{"compound": "the reaction MoCl5(g) + 5/6 Al(CH3)3(g) → Mo(s) + 5/6 AlCl3(g) + 5/2 CH3Cl(g)", "method": "optB88-vdW//rev-vdW-DF2", "remark": "this method missed its lab check, putting depositions too far uphill", "electronic reaction energy [eV]": -1.17, "reaction free energy with each gas at 1 bar (200 °C) [eV]": -1.84, "reaction free energy with each gas at 1 bar (300 °C) [eV]": -1.98, "reaction free energy with each gas at 1 bar (400 °C) [eV]": -2.12}
{"compound": "the reaction ZrI4(g) + 4 SiH2Cl2(g) → ZrSi2(s) + 2 SiI2(g) + 8 HCl(g)", "method": "r2SCAN+rVV10//rev-vdW-DF2", "remark": "this method missed its lab check, putting depositions too far uphill", "electronic reaction energy [eV]": 10.06, "reaction free energy with each gas at 1 bar (200 °C) [eV]": 6.76, "reaction free energy with each gas at 1 bar (300 °C) [eV]": 6.12, "reaction free energy with each gas at 1 bar (400 °C) [eV]": 5.47}
{"compound": "reaction Ru(dmpd)2(g) + 7/9 O3(g) → Ru(s) + 11/6 Hdmpd(g) + 7/6 CO2(g)", "system": "Hdmpd: 2,4-dimethyl-1,3-pentadiene, dmpd: 2,4-dimethylpentadienyl", "method": "optB88-vdW//rev-vdW-DF2", "remark": "this method missed its lab check, putting depositions too far uphill", "electronic reaction energy [eV]": -6.75, "reaction free energy with each gas at 1 bar (200 °C) [eV]": -8.00, "reaction free energy with each gas at 1 bar (300 °C) [eV]": -8.26, "reaction free energy with each gas at 1 bar (400 °C) [eV]": -8.52}
{"compound": "reaction Ir(CH2CHCH2)(CO)3(g) + 6 N2O(g) → Ir(s) + 3 CO2(g) + 3 CO(g) + 5/2 H2(g) + 6 N2(g)", "method": "RPBE//rev-vdW-DF2", "remark": "this method missed its lab check, putting depositions too far uphill", "electronic reaction energy [eV]": -12.25, "reaction free energy with each gas at 1 bar (200 °C) [eV]": -17.95, "reaction free energy with each gas at 1 bar (300 °C) [eV]": -18.96, "reaction free energy with each gas at 1 bar (400 °C) [eV]": -19.99}